Simulation summary

fluorite-type PtSn2 in Fm-3m, Ti substituting for Sn, 1 in 16 / BEEF-vdW (remark: doubtful: it includes the strain energy of another functional's geometry) / substitution energy: -0.61 eV
Al3Pd2Ba in Cmcm, substitutional Ag on the Pd site (AgPd), 1 in 8 / optB88-vdW (remark: doubtful: it includes the strain energy of another functional's geometry) / substitution energy: 1.36 eV
alpha-PbO2-type GeO2 in Pbcn, substitutional P on the Ge site (PGe), 1 in 8 / PBEsol / substitution energy: 1.36 eV
IrCaO3 in P6_322, substitutional vanadium on the Ir site, 1 in 6 / LDA (remark: doubtful: it includes the strain energy of another functional's geometry) / substitution energy: -6.02 eV
In2Ga5P3Sb4 in Cm, O substituting for P (next to 4 In), 1 in 9 / HSE06 (remark: doubtful: it includes the strain energy of another functional's geometry) / substitution energy: -0.30 eV
Al2GaBAs4 in Pmm2, substitutional Si on the Ga site (SiGa), 1 in 4 / HSE06 (remark: doubtful: it includes the strain energy of another functional's geometry) / substitution energy: 1.80 eV
TaSn2S2Se4 in P3m1, N substituting for S (next to 3 Ta), 1 in 8 / rVV10 / substitution energy: 0.68 eV
NiNb4As in P4/mcc, substitutional Ti on the Nb site (TiNb), 1 in 16 / HSE06 / substitution energy: -0.26 eV
VBa2S4 in I4/mmm, substitutional Nb on the vanadium site (Nb_V), 1 in 5 / r²SCAN+rVV10 (remark: doubtful: it includes the strain energy of another functional's geometry) / substitution energy: -1.37 eV
Nb2Ti2CN3 in P4mm, substitutional S on the N site (SN) (site 3 of 3), 1 in 12 / HSE06 / substitution energy: 2.78 eV
SrAgZn2In in C2, Au substituting for Ag, 1 in 5 / HSE06 / substitution energy: -0.81 eV
fcc Fe in Fm-3m, Al substituting for Fe, 1 in 27 / r²SCAN+rVV10 / substitution energy: -0.85 eV
Sn9La2Mg in P4/mmm, substitutional Pb on the Sn site (PbSn) (site 3 of 4), 1 in 18 / HSE06 (remark: doubtful: it includes the strain energy of another functional's geometry) / substitution energy: 0.10 eV
Al4GaRhSc in P4/mmm, substitutional In on the Al site (InAl), 1 in 16 / vdW-DF3-opt1 (remark: doubtful: it includes the strain energy of another functional's geometry) / substitution energy: 0.67 eV
AuBaGe in P6_3/mmc, substitutional In on the Au site (InAu), 1 in 8 / TM (remark: doubtful: it includes the strain energy of another functional's geometry) / substitution energy: -0.10 eV
Sr2MnCu3As4 in P-4m2, Si substituting for As (site 2 of 3), 1 in 16 / r2SCAN (remark: not the ground state) / substitution energy: 0.55 eV